Calculated properties

According to r2SCAN+SOC, the (11-20) surface of Sc4Pt2AuAg [R-3m] (11.7 Å film) has a work function of 3.64 eV.

According to r²SCAN, the (110) surface of Ca2Au3Al4Si2 [Cmmm] (4.1 Å film) has a surface energy of 1.13 J/m2.